GFN1-xTB (tight binding) run on TiPt2S2Se4, atomically thin sheet, -1% uniaxial strain along the shortest lattice vector finished: hole mass (harmonic mean over directions) = 0.720 m_e, energy relative to the unstrained cell = 0.490 meV/atom, uniaxial stress, positive in tension = -0.415 N/m
GGA-PBEsol run on tantalum vanadium molybdenum oxide (TaVMoO8) (Cm), uniaxial [001] strain of +1% finished: hole mass (harmonic mean over directions) = 2.337 m_e, energy relative to the unstrained cell = 0.511 meV/atom, uniaxial stress, positive in tension = 1.218 GPa
GGA-PBEsol run on yttrium scandium gallium nitride (YScGaN3) (I4mm) (remark: doubtful) finished: hole mass (harmonic mean over directions) = 0.397 m_e
GGA-PBE run on cesium yttrium hafnium oxide (CsYHf2O6) (P4/mmm) (remark: doubtful) finished: hole mass (harmonic mean over directions) = 1.557 m_e
mBJ run on ordered Si2.5Ge0.5N4 (Pm), -2.4% (100) biaxial strain (remark: doubtful) finished: hole mass (harmonic mean over directions) = 8.117 m_e
vdW-DF-cx run on ordered Sn0.5Ge0.5S (Cmc21) finished: hole mass (harmonic mean over directions) = 0.270 m_e
GGA-PBE run on TaNb2PO10 (Pm) (remark: doubtful) finished: hole mass (harmonic mean over directions) = 7.226 m_e
mBJ run on Cd2SeSO8 (Amm2) finished: hole mass (harmonic mean over directions) = 1.957 m_e
GGA-PBEsol run on NaN3 (C2/m) finished: hole mass (harmonic mean over directions) = 2.292 m_e
PBE+D3(BJ) run on ordered Mg0.875Zn0.125O (P2/m), at 1.5 GPa finished: hole mass (harmonic mean over directions) = 2.422 m_e
GGA-PBEsol run on lanthanum yttrium oxide (La3YO6) (Pm), -0.5% (001) biaxial strain (remark: doubtful) finished: hole mass (harmonic mean over directions) = 1.626 m_e
GGA-PBEsol run on ordered Zr0.8Hf0.2O2 (Immm), at 3 GPa (remark: doubtful) finished: hole mass (harmonic mean over directions) = 0.701 m_e
GGA-PBE run on Li2BaMgP2O8 (P-3) (remark: doubtful) finished: hole mass (harmonic mean over directions) = 3.106 m_e
r²SCAN run on Mg2Cd4S3Se3 (P3m1) finished: hole mass (harmonic mean over directions) = 0.470 m_e
GGA-PBE run on ordered Ge2.5Si0.5N4 (R-3m) finished: hole mass (harmonic mean over directions) = 0.781 m_e
GGA-PBEsol run on MgCdSnGeO6 (R3), +3% biaxial strain in the (0001) plane, other dimensions held finished: hole mass (harmonic mean over directions) = 2.015 m_e, energy relative to the unstrained cell = 25.73 meV/atom, mean in-plane stress, positive in tension = 11.98 GPa
GGA-PBE run on hexagonal lanthanum oxide (P-3m1), uniaxial [0001] strain of -2% (remark: doubtful) finished: hole mass (harmonic mean over directions) = 1.855 m_e
GGA-PBE run on polar orthorhombic zirconia finished: hole mass (harmonic mean over directions) = 1.922 m_e
LDA run on Zn3InScO6 (R3m) finished: hole mass (harmonic mean over directions) = 1.341 m_e
vdW-DF-C09 run on Ga2TeSe (P63mc) finished: hole mass (harmonic mean over directions) = 0.140 m_e
PBEsol+D3 run on In3GaTeSe3 (Pm) (remark: doubtful: the gap is so narrow that the bands may be inverted) finished: hole mass (harmonic mean over directions) = 0.125 m_e
GGA-PBE run on barium strontium zirconium oxide (BaSrZr2O6) (P4/mmm) (remark: doubtful) finished: hole mass (harmonic mean over directions) = 1.244 m_e
PBEsol+U run on Mg3Zn3S5Se (P3m1) finished: hole mass (harmonic mean over directions) = 0.450 m_e
GGA-PBEsol run on In2GaAlN4 (Cm), +2.4% biaxial strain in the (001) plane, other dimensions held finished: hole mass (harmonic mean over directions) = 0.220 m_e, energy relative to the unstrained cell = 16.08 meV/atom, mean in-plane stress, positive in tension = 8.019 GPa